Simulation summary

Crystal & Symmetry & Case & experiment & Theory & Remark & Result \\
\hline
ordered Sn0.5Ge0.5O2 & Pmn2_1, orthorhombic & +2% (010) biaxial strain & - & vdW-DF-cx & - & calculated band gap 0.33 eV \\
ordered Hf0.25Zr0.5Ti0.25O2 & Pm, monoclinic & +2.4% (001) biaxial strain & - & PBEsol & doubtful & hole conductivity effective mass (directional harmonic mean) 1.665 mₑ \\
CdAl2Se4 & Fd-3m & - & - & PBE & - & ν_VRH 0.320; longitudinal sound velocity vl (polycrystalline) 4.490 km s⁻¹; aggregate shear-wave velocity VS 2.309 km s⁻¹; Debye temperature from elastic constants 268.7 K \\
ordered Ge0.25Si0.75O2 & P3, trigonal & -1% (0001) biaxial strain & - & PBE & - & mean atomic volume 16.4 Å³ per atom \\
anhydrite (CaSO4) & Cmcm & -4.5% biaxial strain in the (010) plane & - & LDA & - & calculated band gap 6.41 eV \\
InSn3 & Fm-3m & - & - & revPBE & - & density of states N(E) averaged over approximately EF ± 0.2 eV 0.586 states/eV per atom; ⟨vF⟩ 10.68 10⁵ m/s \\
PtNiGe2 & Pmc2_1, orthorhombic & +2.4% (001) biaxial strain & - & PBE & - & mean atomic volume 15.7 Å³ per atom \\
K6ZnSe4 & P63mc & +1.5% biaxial strain in the (0001) plane & - & r2SCAN & - & me* 0.32 mₑ \\
VNiSi & F-43m & - & - & SevenNet-l3i5 (machine-learned potential) & - & mean atomic volume 13.7 Å³ per atom \\
GaAlO3 & Pmn2_1, orthorhombic & -1% (001) biaxial strain & - & LDA & doubtful & hole conductivity effective mass (directional harmonic mean) 2.290 mₑ \\
PtPd2Ni3Si3 & Pm & -2% biaxial strain in the (001) plane & - & optB88-vdW & - & mean atomic volume 13.2 Å³ per atom \\
GaAl2P2As & Cm & - & - & PBEsol & - & hole conductivity effective mass (directional harmonic mean) 0.253 mₑ \\
ordered Sn0.25Ge0.75Se & - & two-dimensional (2D) nanosheet & - & PBE & - & hole conductivity effective mass (directional harmonic mean) 0.212 mₑ \\
SbInNi2O6 & R3 & +3% biaxial strain in the (0001) plane & - & PBE+D2 & - & net magnetic moment μ 0.00 μ_B/atom \\
Sn6O & P-31c, trigonal & - & - & PBEsol & - & density of states N(E) averaged over approximately EF ± 0.4 eV 0.485 states/eV per atom \\
SrCaHfRuO6 & F-43m & - & - & PET-OMat-S (machine-learned potential) & - & lowest optical-branch frequency at the BZ center (negative for an imaginary mode) -167.6 cm^-1 \\
ordered W0.5Mo0.5S0.75Se1.25 & P3m1, trigonal & +0.75% (0001) biaxial strain & - & GFN1-xTB (tight binding) & - & mean atomic volume 18.7 Å³ per atom \\
ordered CdS0.6Se0.4 & R3m, rhombohedral & - & - & PBE & - & formation energy from the elements -0.62 eV/atom \\
CdHgZnTe3 & P3m1 & - & - & PBEsol & - & lattice constant a 4.494 Å; unit-cell parameter c 11.03 Å; mass per unit volume 6.555 g/cm³; mean distance to the closest neighbouring atom 2.719 Å; d_min(Zn–first shell) 2.626 Å; distance from Zn to its farthest first-shell neighbor 2.703 Å \\
AlB2N2P & P3m1, trigonal & - & - & PET-OMAD-S (machine-learned potential) & - & Hill shear modulus 122.1 GPa; Young's modulus (Voigt–Reuss–Hill average) 306.2 GPa; elastic modulus C11 346.7 GPa; elastic modulus C12 159.2 GPa; elastic modulus C13 88.16 GPa; elastic modulus C33 513.2 GPa \\
TiPtSSe3 & P3m1 & - & - & r2SCAN & - & calculated band gap 0.00 eV \\
HgCr2S4 & Fd-3m & +1% uniaxial strain along [001] & - & CHGNet 0.3.0 (machine-learned potential) & - & strain-induced change in total energy 0.295 meV/atom; uniaxial stress (tension positive) 0.564 GPa \\
chernovite-(Y) (YAsO4) & - & +0.8% [100] uniaxial strain & unstrained YAsO4 (ZrSiO4 type, I41/amd): c = 6.23 Å; unstrained YAsO4 (chernovite (zircon type), I41/amd): density 4.85 g/cm³ & PBE & - & unit-cell parameter c 6.347 Å; mass per unit volume 4.629 g/cm³; mean distance to the closest neighbouring atom 1.821 Å; d_min(Y–first shell) 2.323 Å; distance from Y to its farthest first-shell neighbor 2.426 Å; mean transverse strain ε_trans -0.130 % \\
ordered Cd0.5Zn0.5F2 & Cmmm, orthorhombic & - & - & PBEsol & - & Debye temperature from elastic constants 319.0 K \\